First-principles data

| Compound | Symmetry | System | experiment | Theory | Result |
|---|---|---|---|---|---|
| HfGeO$_4$ | P$\bar{4}$m2, no. 115 | - | - | PBEsol | effective mass of electrons 0.24 m_0 |
| NbTaTi$_2$Si$_2$Ge$_2$ | Pmm2, no. 25 | +2% (010) biaxial strain | - | PBEsol | total DOS at the Fermi energy 0.492 states/eV per atom |
| TaNb3Co12 | Pmm2 | -2.4% uniaxial strain along [010] | - | PBEsol | maximum distance from Ta to its first-shell neighbors 2.578 Å; average lateral strain 0.665 % |
| ε-FeSi | P2$_1$3, no. 198 | - | - | PBEsol | V/N 10.8 Å3/atom |
| ZnCdSeTe | P3m1, no. 156 | -3% [1$\bar{1}$00] uniaxial strain | - | Stillinger-Weber (force field) | lowest optical-branch frequency at the BZ center (negative for an imaginary mode) 68.21 cm^-1 |
| NiPtIr$_2$ | Pmmm, no. 47 | - | - | LDA | density of states within about 0.2 eV of the Fermi energy 1.312 states/eV per atom; mean magnitude of the group velocity on the Fermi surface 2.973 10⁵ m/s |
| breithauptite (NiSb) | - | - | density 8.74 g/cm³ (breithauptite, X-ray density), a = 3.94, c = 5.14 Å (NiAs type) | PBE | density ρ 8.487 g/cm3; mean nearest-neighbor separation 2.607 Å; unit-cell edge length a 3.975 Å; c lattice constant 5.161 Å; average Sb-site bond length (6 nearest neighbors) 2.633 Å |
| TaGaC$_2$ | P6$_3$mc, no. 186 | - | - | PBE | elastic Debye temperature θ$_D$ 380.7 K |
| LiNi2Sn | Fm-3m | - | - | PET-OMat-S (machine-learned potential) | bulk modulus B$_0$ 111 GPa |
| Ga$_3$RuMn | P$\bar{4}$c2, no. 116 | - | - | PBE | unit-cell edge length a 5.777 Å; c lattice constant 9.672 Å |
| Cd3BN3 | P4/mmm | - | - | PBEsol | V/N 13.2 Å3/atom |
| HfCO4 | Cc | - | - | PBE | effective mass of electrons 1.35 m_0 |